Simulation summary

crystal; symmetry; theory; volume [Å³ per atom]
Rb2YScS4; P2/m; optB88-vdW; 25.7